Computed values

crystal, system, method, remark, product desorption energy [eV]
α-cristobalite SiO2(101) with 4.9 single silanols per nm², "etch step (*O)2(*S)SiF + HF(g) + H2O(g) → (*O)(*S)SiF2 + *OH + H2O(g) (HF breaking the Si-O back bond, with H2O as the proton's relay; S in place of one of the site's O neighbours), 1.63 nm² cell", RPBE//r2SCAN+rVV10, not checked against measurements; a better way to the gas may need less, -0.03